First-principles data

Formula, Symmetry, Case, Functional, Remark, Result
In2NSb, R3m, -, DFT (PBE), -, density of states within about 0.2 eV of the Fermi energy 0.379 states/eV per atom
Mg2TiSiO6, R3, "Mg_Ti× defect, 40-atom cell, from the pure elements", SevenNet-l3i5 (machine-learned potential), -, formation energy E_f 5.46 eV
MgZn2O3, P3m1, "neutral Mg-on-Zn antisite (site 1 of 2), under +0.75% of biaxial strain in the (0001) plane ({111} on the underlying cubic axes), 24-atom cell, from the pure elements", PET-OMat-S (machine-learned potential), -, formation energy E_f -2.36 eV
MgZnCl4, C2/m, "freestanding sheet, 1 layer", PBE+D3(BJ), -, energy of cleavage 0.20 J m⁻²
FePtNi2 (110), Pmmm, 8.3 Å film, DFT (PBE), doubtful: it includes the strain energy of another functional's geometry, surface energy σ 1.64 J m⁻²
IrCuAl3 (11-20), P3m1, 4.2 Å film, revPBE, -, work function φ 4.34 eV
CuSi2N3 (110), Cmc21, 14.2 Å film, r2SCAN meta-GGA, -, average nearest-neighbour interatomic distance 1.741 Å; geometric slab thickness excluding atomic radii 12.94 Å; shortest interatomic contact 1.647 Å
YBr, P-3m1, "La_Y defect, 25% La", DFT-LDA, -, density of states within about 0.4 eV of the Fermi energy 0.986 states/eV per atom
MoReS3Se, Pm, "sheet, 2 layers", PBE+D3(BJ), -, average nearest-neighbour interatomic distance 2.407 Å; thickness t measured between outermost atomic centres 9.424 Å; average spacing between neighboring layers 6.120 Å
AlGa2As3 (11-20), P3m1, 6.0 Å film, DFT (PBEsol), -, surface energy σ 0.77 J m⁻²
CoNiGeSi (010), Pmc21, 17.5 Å film, DFT (PBEsol), -, average nearest-neighbour interatomic distance 2.274 Å; geometric slab thickness excluding atomic radii 16.15 Å; shortest interatomic contact 2.222 Å
Mg2SnSiN4, I-4, "Cu_Mg defect (site 1 of 2), 1 in 8", DFT (PBEsol), -, substitutional energy 3.35 eV
CsCl (110), Pm-3m, 8.4 Å film, DFT (PBE), -, EA 0.96 eV
HfZr2CN2, P3m1, "neutral N vacancy (next to 6 Zr), 24-atom cell", DFT (PBEsol), -, density of states within about 0.4 eV of the Fermi energy 0.285 states/eV per atom
ZrTiSe3Te, Pm, "freestanding sheet, 1 layer", PBE+D3(BJ), -, average nearest-neighbour interatomic distance 2.623 Å; thickness t measured between outermost atomic centres 3.508 Å; lattice parameter a 3.627 Å; lattice parameter b 6.372 Å
Ba2YTaO6, Fm-3m, -, DFT (PBEsol), -, ΔE_f -3.27 eV atom⁻¹
Ca2Mn3O8, C2/m, -, DFT (PBEsol), not the ground state, average distance between Mn and its 6 nearest neighbours 1.902 Å
SnPbSi3Ge5, P1, -, r2SCAN meta-GGA, -, ΔE_f 0.09 eV atom⁻¹
WCrS2Se2, P3m1, "As substituting for S (next to 3 Cr), under -2% of biaxial strain in the (0001) plane, 1 in 8", PBE+D3(BJ), -, calculated largest gap near E_F 0.252 eV; calculated HOMO-LUMO energy gap ΔE_HL 0.000 eV
Ge2CO2, I-4m2, -, PBE+D3, without LO-TO splitting, maximum zone-center phonon frequency (no LO-TO splitting) 769 1/cm
CoNi3B2, Fmm2, "(110) surface, 5.4 Å film", WC, -, density of states within about 0.2 eV of the Fermi energy 0.929 states/eV per atom; degree of spin polarisation around E_F -26.75 %; largest atomic spin magnetic moment 0.876 μ_B
Sb2Se2Te, R3m, "freestanding sheet, 1 layer", DFT-LDA, -, calculated smallest valence-to-conduction band gap at the same k-point 0.955 eV
SrPtSb, P-6m2, -, LDA+SOC, -, calculated bandgap 0.00 eV
WSnTe2Se2, P-1, -, PET-OMAD-S (machine-learned potential), -, atomic volume 28.2 Å³ per atom
Al4AsP3O16, I-4, -, MACE-MPA-0+D3(BJ) (machine-learned potential), -, c44 16.44 GPa; largest normal-mode wavenumber at the simulation cell's Brillouin-zone center 1150 1/cm; enthalpy of mixing ΔH_mix from the I-4 end members AlAsO4 and AlPO4 0.662 meV atom⁻¹; isotropic Poisson ratio (VRH) 0.109; longitudinal wave velocity of the polycrystalline aggregate 4.438 km/s; shear sound speed (polycrystalline) 2.940 km/s
C14 ZrAl2, P63/mmc, "Si substituting for Al (site 1 of 2), 1 in 24", DFT-LDA, -, density of states within about 0.4 eV of the Fermi energy 0.371 states/eV per atom
Ca2Al7GaO14, P1, -, DFT (PBE), -, mass per unit volume 3.011 g/cm^3; average nearest-neighbour interatomic distance 1.816 Å; lattice parameter a 5.514 Å; lattice parameter b 7.892 Å; c 7.933 Å; average distance between Ga and its 4 nearest neighbours 1.868 Å
HfTa2C3, P-3m1, -, DFT (PBEsol), -, ΔE_f -0.82 eV atom⁻¹
NbSeTe, P-3m1, "freestanding sheet, 3 layers", rev-vdW-DF2, -, calculated bandgap 0.00 eV
Si3C, R-3m, "P substituting for C, 1 in 8", PET-OMAD-S (machine-learned potential), -, substitutional energy -0.59 eV
MgCuAl2, Cmcm, "(001) surface, 14.1 Å film", PET-OMat-S (machine-learned potential), -, surface energy σ 1.35 J m⁻²
B20 CoSi, P213, "(001) surface, 6.6 Å film", DFT (PBEsol), -, average nearest-neighbour interatomic distance 2.283 Å; geometric slab thickness excluding atomic radii 5.059 Å; shortest interatomic contact 2.264 Å